{"formula": "half-Heusler GdPtSb", "xc": "r²SCAN and HSE06", "highest polar longitudinal frequency [cm-1]": 153}